DFT results

Task: estimate the r2SCAN result for an ordered alloy with Bi on 1 of 8 P sites in InP (space group F-43m) (neutral In8P7Bi cell of symmetry F-43m, in shear on (111) along [11-2], other stresses relaxed) (remark: on a k-mesh that may miss the band edges).
Answer: theoretical band gap at 17.5% shear strain (highest occupied to lowest unoccupied level, zero if the dopant adds carriers) 0.21 eV, theoretical band gap at 21% shear strain (highest occupied to lowest unoccupied level, zero if the dopant adds carriers) 0.21 eV, theoretical band gap at 22.8% shear strain (highest occupied to lowest unoccupied level, zero if the dopant adds carriers) 0.18 eV, theoretical band gap at 24.5% shear strain (highest occupied to lowest unoccupied level, zero if the dopant adds carriers) 0.11 eV, theoretical band gap at 26.2% shear strain (highest occupied to lowest unoccupied level, zero if the dopant adds carriers) 0.00 eV and theoretical band gap at 28% shear strain (highest occupied to lowest unoccupied level, zero if the dopant adds carriers) 0.00 eV